Simulation summary

Task: estimate the hybrid DFT (HSE06) result for LiBaSb (P6<sub>3</sub>/mmc).
Answer: calculated energy gap 1.3 eV

Task: estimate the hybrid DFT (HSE06) result for NbV<sub>2</sub>O<sub>7</sub> (Pa-3).
Answer: calculated energy gap 0.2 eV

Task: estimate the DD-RSH-CAM with spin-orbit coupling result for Ga5P3Se3 (Pmm2).
Answer: calculated energy gap 1.8 eV

Task: estimate the rev-vdW-DF2 result for CCl<sub>2</sub>F<sub>2</sub> (Fdd2).
Answer: calculated energy gap 5.5 eV

Task: estimate the DFT (r2SCAN) result for Y3RuI3 (P21/m).
Answer: calculated energy gap 0.0 eV

Experimentally, Cu2CdGeS4 (Pmn21) has a band gap of 2.0 eV (wurtz-stannite, 300 K, average or recommended value).
Task: estimate the r2SCANh result for wurtzite-stannite Cu<sub>2</sub>CdGeS<sub>4</sub> (Pmn2<sub>1</sub>).
Answer: calculated energy gap 1.6 eV

Task: estimate the DD-r2SCANH with spin-orbit coupling result for ordered ZnSnAs<sub>0.5</sub>P<sub>1.5</sub> (C2).
Answer: calculated energy gap 1.4 eV

Q: What does hybrid DFT (HSE06) give for Na4UO5 (I4/m)?
A: The calculated energy gap is 4.1 eV.

Q: What does hybrid DFT (HSE06) give for CsErS2 (R-3m) (remark: 4f levels left out)?
A: The calculated energy gap is 3.0 eV.

Q: What does HSEsol give for ordered Cd<sub>0.5</sub>Zn<sub>0.5</sub>Te (I-42d)?
A: The calculated energy gap is 1.8 eV.

Q: What does TASK give for BaCaGe (Pnma)?
A: The calculated energy gap is 1.0 eV.

Q: What does hybrid DFT (HSE06) give for SrLaMnNbO<sub>6</sub> (Pc)?
A: The calculated energy gap is 3.3 eV.